First-principles data

crystal & space group & functional & E_form [eV atom⁻¹] \\
\hline
monoclinic CuMg₂IrO₆ & P2₁/c & r2SCAN & -1.6 \\
monoclinic NiCu₄Zn₃ & C2/m & r2SCAN & -0.1 \\
monoclinic Mg₂Pt₄Zn₃ & C2/m & r2SCAN & -0.7 \\
hexagonal Y₅Sb₄ & P6₃/mcm & r2SCAN+rVV10 & -1.2 \\